Q: What does r2SCAN+rVV10 give for a free-standing ZrO₂ slab (parent phase: polar orthorhombic Pca21, orientation: (111), cation layers: 2) (4 adsorbed H₂O per face in a 46 Å² cell, negative face given 1 H⁺ taken from the positive face, polar direction c) (remark: not checked against measurements)?
A: The cation interlayer relaxation Δd_1,2 vs. bulk (counted from the P+ surface) is -0.1 %.

Task: estimate the r2SCAN+rVV10 result for a free-standing (111) film of 5 cation layers cut from polar orthorhombic (Pca21) Hf0.5Zr0.5O2 (polar axis c, Hf and Zr in alternate planes, with 4 × (O replaced by 2 F) on each face per 45 Å² cell) (remark: not checked against measurements).
Answer: cation interlayer relaxation Δd_1,2 vs. bulk (counted from the P+ surface) 4.8 %, cation interlayer relaxation Δd_2,3 vs. bulk (counted from the P+ surface) 0.1 %, cation interlayer relaxation Δd_3,4 vs. bulk (counted from the P+ surface) 0.7 % and cation interlayer relaxation Δd_4,5 vs. bulk (counted from the P+ surface) 9.9 %

Task: estimate the r2SCAN+rVV10 result for an unsupported 5-cation-layer HfO₂ (1̄11) slab cleaved from the monoclinic P21/c phase (2×1 surface cell, no adsorbates) (remark: this method missed its lab check).
Answer: percentage change from bulk in the separation of cation layers 1 and 2 (labelled from the surface inwards, mean of upper and lower faces) 0.5 % and percentage change from bulk in the separation of cation layers 2 and 3 (labelled from the surface inwards, mean of upper and lower faces) 0.2 %

Task: estimate the r2SCAN+rVV10 result for a free-standing fluorite (Fm-3m) CeO₂(110) slab with 8 cation layers (1 H₂O adsorbed on each surface per 42 Å² cell) (remark: not checked against measurements; sensitive to the arrangement of H).
Answer: relative change in interlayer spacing from the bulk value for cation layers 1 and 2 (layer 1 at the face with the higher vacuum level) -5.7 %, relative change in interlayer spacing from the bulk value for cation layers 2 and 3 (layer 1 at the face with the higher vacuum level) 2.7 %, relative change in interlayer spacing from the bulk value for cation layers 3 and 4 (layer 1 at the face with the higher vacuum level) -1.2 %, relative change in interlayer spacing from the bulk value for cation layers 4 and 5 (layer 1 at the face with the higher vacuum level) 1.0 %, relative change in interlayer spacing from the bulk value for cation layers 5 and 6 (layer 1 at the face with the higher vacuum level) -1.2 % and relative change in interlayer spacing from the bulk value for cation layers 6 and 7 (layer 1 at the face with the higher vacuum level) 2.7 %

Task: estimate the r2SCAN+rVV10 result for a freestanding MgO thin film with (210) surfaces and 16 cation layers derived from the Fm-3m rocksalt structure (4 adsorbed H₂O per face in a 2×1 cell (39 Å²)) (remark: not checked against measurements).
Answer: percentage change from bulk in the separation of cation layers 1 and 2 (labelled from the surface inwards, mean of upper and lower faces) -2.7 %, percentage change from bulk in the separation of cation layers 2 and 3 (labelled from the surface inwards, mean of upper and lower faces) 4.5 %, percentage change from bulk in the separation of cation layers 3 and 4 (labelled from the surface inwards, mean of upper and lower faces) -1.6 %, percentage change from bulk in the separation of cation layers 4 and 5 (labelled from the surface inwards, mean of upper and lower faces) 0.2 %, percentage change from bulk in the separation of cation layers 5 and 6 (labelled from the surface inwards, mean of upper and lower faces) -0.3 % and percentage change from bulk in the separation of cation layers 6 and 7 (labelled from the surface inwards, mean of upper and lower faces) 0.5 %

Q: What does r2SCAN+rVV10 give for a freestanding (101)-oriented rutile SnO₂ (P42/mnm) film 7 cation layers thick (nothing adsorbed on either face) (remark: this method missed its lab check)?
A: The percentage change from bulk in the separation of cation layers 1 and 2 (labelled from the surface inwards, mean of upper and lower faces) is -1.7 %, the percentage change from bulk in the separation of cation layers 2 and 3 (labelled from the surface inwards, mean of upper and lower faces) is 0.5 % and the percentage change from bulk in the separation of cation layers 3 and 4 (labelled from the surface inwards, mean of upper and lower faces) is -0.1 %.

Task: estimate the r2SCAN+rVV10 result for a freestanding AlN thin film with (100) surfaces and 8 cation layers derived from the Fm-3m rocksalt structure (nothing adsorbed on either face) (remark: this method missed its lab check).
Answer: percentage change from bulk in the separation of cation layers 1 and 2 (labelled from the surface inwards, mean of upper and lower faces) -1.7 %, percentage change from bulk in the separation of cation layers 2 and 3 (labelled from the surface inwards, mean of upper and lower faces) 0.4 %, percentage change from bulk in the separation of cation layers 3 and 4 (labelled from the surface inwards, mean of upper and lower faces) -0.1 % and percentage change from bulk in the separation of cation layers 4 and 5 (labelled from the surface inwards, mean of upper and lower faces) 0.0 %

Q: What does r2SCAN+rVV10 give for an isolated TiO₂(112) slab of 6 cation layers cleaved from bulk anatase (I41/amd) (3 H₂O adsorbed on each surface per 29 Å² cell) (remark: not checked against measurements)?
A: The percentage change from bulk in the separation of cation layers 1 and 2 (labelled from the surface inwards, mean of upper and lower faces) is -0.8 %, the percentage change from bulk in the separation of cation layers 2 and 3 (labelled from the surface inwards, mean of upper and lower faces) is 0.0 % and the percentage change from bulk in the separation of cation layers 3 and 4 (labelled from the surface inwards, mean of upper and lower faces) is -0.3 %.